First-principles data

The (110) surface of TiRuRhIn (F-43m) (8.8 Å film) was studied in HSE, where its work function equals 4.26 eV. an orthorhombic nickel monogermanide(010) slab (slab thickness = 6.9 Å) was studied in vdW-DF-cx, where its work function equals 4.45 eV. Within r²SCAN, the (010) surface of Sc3Hf2ZrN6 (C2/m) (9.5 Å film) (remark: doubtful: the k-mesh, or the interpolation on it, may be too coarse) is found to have a work function of 2.79 eV. The (001) surface of CoSeS (P213) (11.1 Å film) was studied in v2-sregTM, where its work function equals 4.77 eV. Within GGA-PBEsol, a quaternary Heusler TiFeCoSn(110) slab (slab thickness = 8.5 Å) (remark: doubtful) is found to have a work function of 4.38 eV. Within HISS, a Co2NiB(110) slab (I-4, tetragonal) (slab thickness = 11.8 Å) (remark: doubtful: the cells may differ in a second way, such as a distortion that only some of them made, so their differences needn't come from the stated change) is found to have a work function of 4.61 eV. The (100) surface of LaRuNiGa2 (P4/nmm) (8.7 Å film) was studied in MS-PBEl, where its work function equals 3.70 eV. Within r²SCAN, a Nb4W3(010) slab (Cm, monoclinic) (slab thickness = 6.4 Å) is found to have a work function of 3.92 eV. a CaPt2AlSi(100) slab (P4/nmm, tetragonal) (slab thickness = 4.1 Å) was studied in HSE (remark: doubtful), where its work function equals 3.45 eV. a LuMn2Ge2(100) slab (I4/mmm, tetragonal) (slab thickness = 3.8 Å) was studied in GGA-PBEsol, where its work function equals 4.46 eV. an Au2GaTe3(010) slab (Cc, monoclinic) (slab thickness = 13.1 Å) was studied in r²SCAN, where its work function equals 5.08 eV. Within HISS, a Ge-on-Bi substitution in a sheet of SrBiSe2F (substituted fraction x = 1/4) (remark: doubtful) is found to have a work function of 5.34 eV. Within r²SCAN, a Ba2N2F(010) slab (C2/c, monoclinic) (slab thickness = 4.1 Å) is found to have a work function of 1.18 eV. a Ta5RhPt4(101) slab (P4/mmm, tetragonal) (slab thickness = 8.3 Å) was studied in GGA-PBEsol, where its work function equals 4.61 eV. a MgScHfFe(110) slab (P4mm, tetragonal) (slab thickness = 10.8 Å) was studied in DFT-LDA, where its work function equals 3.88 eV. a Co2PtNi8(100) slab (C2/m, monoclinic) (slab thickness = 6.1 Å) was studied in GGA-PBEsol, where its work function equals 4.62 eV.